* MnAl12 in Im-3: r2SCAN volume per atom 15.9 Å^3/atom
* Mn$_3$Y$_2$PbTe$_{14}$ in P4mm, No. 99, wavelength: 633, thickness: 10: r²SCAN+rVV10 reflectivity difference ΔR between polarisations at λ = 633 nm 44 points, a* − b* 26
* BaNi2P8 in I4/mmm, (211) surface, no spin: r2SCAN (remark: perhaps lowered by a distortion) specific surface energy 0.29 J/m2
* ZnBeSe2 in I-42d, temperature: 300: r²SCAN+rVV10 lattice contribution to the thermal conductivity at 300 K, maximized over direction (Boltzmann equation, r2SCAN functional) 18.78 W/(m K), isotropic average of the lattice thermal conductivity tensor at 300 K without isotopic disorder (phonon Boltzmann equation, r2SCAN meta-GGA) 19.98 W/(m K), Γ$_{4ph}$/Γ$_{total}$ of heat-carrying phonons at 300 K (r2SCAN, BTE) 8.3 %, mean free path above which phonons carry half of the heat at 300 K (Boltzmann transport, r²SCAN) 176.9 nm, lattice thermal conductivity κ$_a$ at 300 K from r2SCAN BTE calculations 18.78 W/(m K), lattice contribution to the thermal conductivity along b at 300 K (Boltzmann transport, r2SCAN meta-GGA) 18.78 W/(m K)
* Ta$_2$Sn$_2$Pb$_4$O$_{13}$ in Imm2, No. 44: r2SCAN ΔH$_f$ -2.12 eV/atom
* pyrite-type nickel disulfide: r2SCAN G 70 GPa, Young's modulus 168 GPa
* Y4AuN3 in R-3m: PBEsol computed bandgap energy 0.00 eV
* CuBS2 in R3c, (10-11) surface: r2SCAN (remark: may be polar) specific surface energy 0.24 J/m2
* ZnFe$_3$ (311) in Fm$\bar{3}$m, No. 225: r2SCAN work function φ 3.97 eV
* Be$_4$GeTe$_5$ in P3m1, No. 156: HSE06 computed bandgap energy 1.45 eV
* Cu$_2$Ca$_2$OI$_5$ in C2/m, No. 12, element: O: BSE on r²SCAN BSE core-exciton binding energy of the first O K-edge peak 4.1 eV, oxygen K-edge XANES linear dichroic signal 15.11 Mb
* BaGeSb$_2$ in I$\bar{4}$2d, No. 122: HSE06+D3 computed bandgap energy 0.00 eV
* AuPt$_2$CaB in P4mm, No. 99: r2SCAN magnetic moment 0.00 μB/atom
* MnSr$_8$Ge in P6$_3$/mmc, No. 194: r2SCAN mass density 2.83 g cm⁻³, atomisation energy per atom 2.30 eV/atom, Fermi-level density of states 0.57 per eV per atom
* InZn$_3$NS$_3$ in R3m, No. 160: HSE06 computed E$_g$ (direct) 1.56 eV
* Pb2Ni3O8 in C2/m, (001) surface, no spin: r²SCAN+U (remark: may be polar) specific surface energy 1.08 J/m2